[PW91] MnLiPO₄ (space group Fdd2) (remark: not the ground state): energy of formation = -2.18 eV per atom
[PET-MAD-S 1.6 (machine-learned potential)] GaAlCaSe₄ (space group I4̄): bulk modulus = 28 GPa
[MACE-MPA-0+D3(BJ) (machine-learned potential)] CsRbAu2O4 (space group Amm2) (remark: doubtful: it relaxed to a cell whose proportions differ from the given one's by over 8%): energy of formation = -0.91 eV per atom
[rigid-ion Morse (force field)] rutile SnO₂ (space group P4₂/mnm), (001) biaxial strain, ε = +1%: energy relative to the unstrained cell = 2.993 meV/atom, mean in-plane stress, positive in tension = 3.946 GPa